{"formula": "Ti-Ag-Pd-Zn compound Ti8AgPdZn2", "sg": "I4/mmm, #139", "case": "-1% axial strain in the [001] direction", "xc": "GGA-PBEsol", "DOS within ~0.4 eV of EF [states/eV per atom]": 0.755, "energy relative to the unstrained structure [meV/atom]": 0.303, "uniaxial stress σ (positive in tension) [GPa]": -0.473}
{"formula": "niobium molybdenum tungsten sulfide (Nb2MoWS8)", "sg": "Pmm2, #25", "xc": "r2SCAN+rVV10", "DOS within ~0.4 eV of EF [states/eV per atom]": 0.460}
{"formula": "Mg-Rh-Zn-Cd compound Mg6Rh8ZnCd", "sg": "Cmmm, #65", "case": "using the Mg6Pt8ZnCd cell parameters", "xc": "r²SCAN", "DOS within ~0.4 eV of EF [states/eV per atom]": 0.851}
{"formula": "barium chromium oxide (Ba6Cr3O14)", "sg": "P3, #143", "xc": "GGA-PBEsol", "DOS within ~0.4 eV of EF [states/eV per atom]": 0.428, "near-EF spin polarization [%]": 79.93, "max. atomic spin moment ms [μ_B]": 1.010}
{"formula": "molybdenum chromium ruthenium nitride (Mo2CrRuN4)", "sg": "P3m1, #156", "case": "ordered P3m1 structure with 9% unlike-atom pairs", "xc": "r²SCAN", "DOS within ~0.4 eV of EF [states/eV per atom]": 0.624, "relative energy taking the P-3m1 atomic ordering with 18% unlike-species pairs as zero [meV/atom]": 76.42}
{"formula": "Cr-Al compound CrAl4", "sg": "I4/m, #87", "case": "spins antiparallel between neighbouring (110) planes", "xc": "GGA-PBEsol", "remark": "doubtful: differences from other cells or methods may come from unequal k-meshes, smearings or other settings", "DOS within ~0.4 eV of EF [states/eV per atom]": 0.519, "near-EF spin polarization [%]": -8.95, "max. atomic spin moment ms [μ_B]": 0.434, "energy relative to the FM-initialized state [meV per Cr atom]": -0.03}
{"formula": "ZrMn2Zn3", "sg": "P4/mmm", "case": "-3% biaxial strain in the (001) plane", "xc": "SCAN", "DOS within ~0.4 eV of EF [states/eV per atom]": 0.483, "max. atomic spin moment ms [μ_B]": 3.907}
{"formula": "InAlWSe6", "sg": "P-31c", "xc": "r²SCAN", "DOS within ~0.4 eV of EF [states/eV per atom]": 0.403}
{"formula": "Fe14AlSi", "sg": "Cmmm", "xc": "HSE12", "DOS within ~0.4 eV of EF [states/eV per atom]": 0.277, "near-EF spin polarization [%]": -34.54, "max. atomic spin moment ms [μ_B]": 3.016}
{"formula": "Mn-Ru-Ga compound Mn2RuGa3", "sg": "P4/mmm, #123", "xc": "r²SCAN", "DOS within ~0.4 eV of EF [states/eV per atom]": 0.542, "max. atomic spin moment ms [μ_B]": 3.543}
{"formula": "zirconium niobium vanadium nitride (ZrNb2VN4)", "sg": "P2/m, #10", "case": "spins antiparallel between neighbouring (010) planes", "xc": "r²SCAN", "DOS within ~0.4 eV of EF [states/eV per atom]": 0.470, "max. atomic spin moment ms [μ_B]": 1.937, "total energy referenced to the ferromagnetically initialised calculation [meV per V atom]": 38.40}
{"formula": "Rh-In compound RhIn2", "sg": "Fm-3m, #225", "xc": "GGA-PBEsol", "DOS within ~0.4 eV of EF [states/eV per atom]": 0.496, "Hill shear modulus [GPa]": 31.55, "E_Hill [GPa]": 86.29, "elastic constant C11 [GPa]": 150.2, "elastic constant C12 [GPa]": 87.66, "elastic constant C44 [GPa]": 31.75}